DFT results

r2SCAN+rVV10 gives Ti-doped polar orthorhombic ZrO$_2$ (Pca2₁) with Ti on 6.25% of cation sites ((001) film at +3% biaxial strain, one quasi-random Zr30Ti2O64 cell, uniform polarization reversal through the tetragonal structure) (remark: not checked against measurements; the tetragonal structure is no minimum here, so the path may pass by others) an energy of the reversed state relative to the start, with the dopants left in place of 4.0 meV per formula unit and a spontaneous polarization (half the charge switched along c) of 35.6 μC/cm².
DFT-r2SCAN predicts that As1 Ga1 (F-43m, No. 216) (in compression along [110], other stresses relaxed) (remark: past the first instability in r2SCAN) has a distance between the Ga-As neighbours that the load stretches most (at 16% compressive strain) of 2.431 Å, a distance between the Ga-As neighbours that the load stretches most (at 16.6% compressive strain) of 2.431 Å and a distance between the Ga-As neighbours that the load stretches most (at 18% compressive strain) of 2.435 Å.
RPBE//rev-vdW-DF2 predicts that cyclo[C(CHC)CCHCHCH] adsorbed on Al-terminated RuAl(100) (remark: the same calculation in rev-vdW-DF2 missed its lab check) has a formation energy (against CH4(g) and H2(g)) of 10.68 eV.
LAK on r2SCAN geometries gives an O atom (bonded to 2 In and 2 Zn; 3.94 Å from the defect) at an O vacancy (charge 0; the missing O was bonded to 1 In and 2 Zn; nearest metals Zn at 1.6 Å, Zn at 1.7 Å, In at 1.9 Å, Zn at 3.0 Å and Zn at 3.0 Å) in amorphous In-Ga-Zn oxide (In:Ga:Zn = 1:3:6) (remark: such values missed their lab check; a learned potential made the glass) a quadrupole coupling C_Q of ¹⁷O of 2.06 MHz.